First-principles data

RPA@r2SCAN run on CrCoAl (space group I4mm) (remark: doubtful: it includes the strain energy of another functional's geometry) finished: formation energy = -0.14 eV per atom
rVV10 run on BSe, two-dimensional crystal, double layer, 180° relative rotation, Se facing a hollow of the other layer finished: binding energy of the two layers = 0.340 J/m²